Computed values

SnNiPF [P4/mmm] by PBEsol => formation energy -0.4 eV per atom
Sn2PbSi [Pmm2] by PET-OMat-S (machine-learned potential) => formation energy 0.2 eV per atom
Y₂Pb₂O₇ [Fd3̄m, No. 227] by SevenNet-0 (machine-learned potential) => formation energy -1.9 eV per atom
Hf₂NbNiSi₄ [Pm, No. 6] by LAK (remark: doubtful: it includes the strain energy of another functional's geometry) => formation energy -0.4 eV per atom
BaSnPb₂O₆ [P4/mmm, No. 123] by MACE-MPA-0 (machine-learned potential) => formation energy -1.3 eV per atom
Mn₂Ni [P4/nmm, No. 129] by optB86b-vdW => formation energy 0.0 eV per atom
Ca₇NiPt₂O₁₂ [R32, No. 155] by PBE+U => formation energy -2.5 eV per atom
SnReS₄ [P6̄m2, No. 187] by LDA (remark: doubtful: it includes the strain energy of another functional's geometry) => formation energy -0.3 eV per atom